Simulation summary

DFT (r2SCAN) run on marcasite-type CrSb2 finished: longitudinal elastic wave velocity = 4.29 km/s
DFT-PBE run on NiO (#225) finished: longitudinal elastic wave velocity = 6.60 km/s, shear sound velocity = 3.33 km/s, T_Debye = 525 K [experimental value: longitudinal speed of sound 6.6 km/s (293 K), transverse speed of sound 3.65 km/s (298 K), Debye temperature 595 K (NaCl structure, calorimetric)]
vdW-DF-cx run on bcc Cr finished: longitudinal elastic wave velocity = 7.27 km/s, shear sound velocity = 4.18 km/s, T_Debye = 610 K [experimental value: longitudinal speed of sound 6.65 km/s (polycrystal, 293 K), transverse speed of sound 3860 m/s, Debye temperature 600 K (bulk value)]
SCAN run on chalcopyrite ZnSnAs2 finished: longitudinal elastic wave velocity = 4.46 km/s, shear sound velocity = 2.54 km/s, T_Debye = 284 K [experimental value: transverse speed of sound 2.49 km/s, Debye temperature 270 K (from elastic constants)]